Computed values

clean NiAl(110), Se atom (bonded to 2 Ni and 2 Al of the surface) of reacted H2Se (split into Se (on Al and Ni) and 2 × H (on Ni)), at a coverage of 1.08/nm² / PBEsol ΔSCF on r2SCAN+rVV10 geometries (remark: not checked against measurements; other products may be lower) / shift in Se 3d5/2 core ionisation energy (binding energy plus adsorbate-free surface work function) relative to selenium attached to 2 H in H2Se gas: -3.48 eV
Ru(0001) (clean surface), Se atom (bonded to 2 H, and to Ru of the surface) of intact adsorbed H2Se, at a coverage of 0.99/nm² / RPBE ΔSCF on r2SCAN+rVV10 geometries (remark: not checked against measurements; at best metastable, as a reacted form is lower) / shift in Se 3d5/2 core ionisation energy (binding energy plus adsorbate-free surface work function) relative to selenium attached to 2 H in H2Se gas: -1.53 eV
α-cristobalite SiO2(101) with 4.9 single silanols per nm², Se atom (in Cl2HHfSe; bonded to H and Hf; accepting an H bond from O) of the adsorbed product of the step O-HfCl3* + H2Se → O-HfCl2(SeH)* + HCl (earlier: HfCl4 binds at O-H and loses Cl as HCl), coverage 0.61 per nm² / r2SCAN ΔSCF on r2SCAN+rVV10 geometries (remark: not checked against measurements; the product may have lower forms) / Se 3d5/2 XPS peak shift in binding energy, referenced to Se with 2 bonded H neighbours in H2Se vapour: -2.10 eV / initial-state term of ΔE_B(Se 3d5/2) relative to Se attached to 2 H in H2Se gas: -0.40 eV / Se 3d5/2 final-state shift (screening part only) vs. Se bonded to 2 H in H2Se(g): -1.70 eV
bare Ir(111), Se atom (bonded to 3 Ir of the surface) of reacted H2Se (split into Se (on Ir) and 2 × H (on Ir)), coverage 0.98 per nm² / RPBE ΔSCF on r2SCAN+rVV10 geometries (remark: not checked against measurements; other products may be lower) / shift in Se 3d5/2 core ionisation energy (binding energy plus adsorbate-free surface work function) relative to selenium attached to 2 H in H2Se gas: -2.59 eV
gaseous bis(trimethylsilyl)selenium (Se(SiMe3)2), Se atom (bonded to 2 Si), isolated molecule / HSE06 ΔSCF on r2SCAN+rVV10 geometries (remark: its lab check passed, but lacked some of these elements) / Se 3d5/2 XPS peak shift in binding energy, referenced to Se with 2 bonded H neighbours in H2Se vapour: -2.57 eV
bare Si(100), with buckled dimers (p(2×2)), Se atom (in HSe; bonded to H, and to Si of the surface) of reacted H2Se (split into HSe (on Si) and H (on Si)), coverage 0.85 per nm² / PBEsol ΔSCF on r2SCAN+rVV10 geometries (remark: not checked against measurements; other products may be lower) / Se 3d5/2 XPS peak shift in binding energy, referenced to Se with 2 bonded H neighbours in H2Se vapour: -2.92 eV